Simulation summary

formula & symmetry & method & volume [Å^3/atom] \\
\hline
TlCuF6 & Fm-3m & r²SCAN & 16.2 \\
TaPd$_{2}$Se$_{4}$ & Pmc2$_{1}$ & r²SCAN+rVV10 & 22.2 \\